Calculated properties

* orthorhombic radium telluride (space group Cmcm): r2SCAN formation energy -1.90 eV per atom
* trigonal Zn₃TeSe₂ (space group P3m1): r2SCAN+rVV10 formation energy -0.70 eV per atom
* orthorhombic TaYN (space group Cmcm): r2SCAN formation energy -1.13 eV per atom
* trigonal AlNi₂ (space group P3̄m1): r2SCAN formation energy -0.48 eV per atom
* HfZn3 (space group P-3m1): r2SCAN formation energy -0.22 eV per atom
* cubic monocalcium silicate perovskite: r2SCAN formation energy -3.08 eV per atom; vs experiment: CaSiO3 (phase not stated): formation enthalpy = -378.6 kcal/mol, or -3.284 eV/atom (298 K)
* triclinic NiAg₄Te₄ (space group P1̄): r2SCAN+rVV10 formation energy -0.09 eV per atom
* tetragonal RhFe₂Ta (space group P4/mmm): r2SCAN formation energy -0.25 eV per atom